Simulation summary

[r²SCAN] Zr3RuGa3 [C2/m, monoclinic]: ratio of absorption cross-section to particle volume for a small sphere suspended in water at wavelengths of 400 to 700 nm = 16 μm²/μm³, ratio of absorption cross-section to particle volume for a small sphere suspended in water at wavelengths of 700 to 1350 nm = 5.7 μm²/μm³
[r²SCAN] Ca3Y4S8 [C2/m, monoclinic]: electron occupation of the 4d subshell per yttrium atom = 2.0, electron occupation of the 3p subshell per sulfur atom = 5.0, S 3p-band center vs. E_F (occupied states) = -4.56 eV
[r²SCAN+rVV10] RbBaAsI6 [P312, trigonal]: average Bader volume of Rb = 30.9 Å^3, average Bader volume of Ba = 30.0 Å^3, average Bader volume of As = 18.5 Å^3, average Bader volume of I = 55.0 Å^3
[r²SCAN+rVV10] C13H9F2NO [P-1, triclinic]: electron occupation of the 2p subshell per nitrogen atom = 3.8, normalized first moment of the occupied N 2p projected density of states about the VBM = -6.08 eV, electron occupation of the 2p subshell per fluorine atom = 5.3, normalized first moment of the occupied F 2p projected density of states about the VBM = -5.99 eV
[r²SCAN] La2AgSi3 [Fmmm]: average volume per atom = 22.6 Å^3/atom
[r²SCAN] La3IrSn3Ge2 [P-62m, hexagonal]: electron occupation of the 5s subshell per tin atom = 1.4, Sn 5s-band center vs. E_F (occupied states) = -7.66 eV, electron occupation of the 5p subshell per tin atom = 2.5, Sn 5p-band center vs. E_F (occupied states) = -3.30 eV, electron occupation of the 4s subshell per germanium atom = 1.4, Ge 4s-band center vs. E_F (occupied states) = -8.36 eV
[r²SCAN] ZnAsF5 [C2/c, monoclinic]: K/μ = 1.59, longitudinal acoustic velocity = 3.30 km s⁻¹, v_t = 1.93 km s⁻¹, average speed of sound = 2.14 km s⁻¹, Debye temperature T_D = 269 K, amorphous limit of the lattice thermal conductivity = 0.71 W/mK
[r²SCAN+rVV10] C11H17N3O4S [P-1]: formation energy relative to the convex hull = 241 meV per atom, cohesive energy per atom = 4.51 eV per atom, ρ_calc = 1.46 g/cm3